Simulation summary

With LAK on r²SCAN geometries, we obtain for an In atom (bonded to 5 O; 2.63 Å from the defect) at interstitial H (charge -1; as H on metal; nearest metals Ga at 1.6 Å, In at 2.6 Å, Zn at 2.7 Å, In at 3.4 Å and Ga at 3.6 Å) in low-density non-crystalline InGaZnO4 (mass density 4.75 g/cm³) (remark: such values missed their lab check, which had only other elements; a learned potential made the glass; usually not the lowest form at this charge) a quadrupole coupling constant C_Q of ¹¹⁵In of -207 MHz.